Simulation summary

MACE-MPA-0 (machine-learned potential) gives Ni6 Si6 Zr1 in P6/mmm a single-crystal elastic constant C44 of 92.47 GPa, a highest zone-center phonon frequency of the computed cell of 441.0 cm^-1, a ν_H of 0.254, a polycrystalline longitudinal sound velocity of 7.141 km/s, a shear sound speed (polycrystalline) of 4.102 km/s and a Debye temperature from elastic wave velocities of 588.6 K.